DFT results

At the HSE06 level, interstitial C next to interstitial O in 4H-SiC (P63mc) (4H polytype, charge +1, spin 1/2, about Cs symmetry, nucleus: C with 1 O at 1.46 Å, 1 C at 1.48 Å and 2 Si at 1.86 Å, 1.48 Å from the atom with the most spin) shows an A_iso(¹³C) of -21.0 MHz, an anisotropic ¹³C HFC A_aniso (A∥ = A_iso + 2A_aniso) of 4.05 MHz, a net unpaired spin inside the atomic Voronoi polyhedron of 0.036 electrons, an atomic s spin population ρ_s (PAW sphere) of -0.003 electrons and an atomic p spin population ρ_p (PAW sphere) of 0.004 electrons. According to PBEsol on HSE06 geometries, a defect pair of a H interstitial and a monovacancy in diamond (carbon) (charge -2, spin 1/2, about Cs symmetry, nucleus: C with 4 C at 1.51 to 1.56 Å, 1.51 Å from the atom with the most spin, mean of 2 alike) has an A_iso(¹³C) of -5.59 MHz, an anisotropic ¹³C HFC A_aniso (A∥ = A_iso + 2A_aniso) of 1.77 MHz and a net unpaired spin inside the atomic Voronoi polyhedron of 0.011 electrons.